First-principles data

r2SCAN+rVV10 run on adsorbate-free Ru (0001) facet, Cl atom (bonded to 3 Ru of the surface; one of 3 alike) of the adsorbed product of the step MoCl3* → MoCl2* + Cl* (earlier: MoCl5 dissociates at its bond to Cl, then the fragment gives Cl to the face), adsorbed at a surface density of 0.99 × 10¹⁴ per cm² (remark: the product may have lower forms) finished: shortest bond length Cl-Ru (to the surface) = 2.44 Å, longest bond length Cl-Ru (to the surface) = 2.50 Å, height above the adsorbate-free surface's top heavy atom = 1.9 Å